Simulation summary

clean (111) surface of copper, surface Cu atom (bonded to 9 Cu, and to S of the adsorbate; 0.1 Å above the adsorbate-free surface's top heavy atom) beside intact adsorbed MeSH, coverage = 1.14/nm2
functional: PBEsol ΔSCF on r²SCAN+rVV10 geometries
remark: its lab check passed, but had no case like this
core-level Cu 2p3/2 binding energy (from the Fermi level, calibrated to one measured line): 932.81 eV
core-level Cu 2p3/2 binding-energy shift (relative to the substrate's own line): 0.00 eV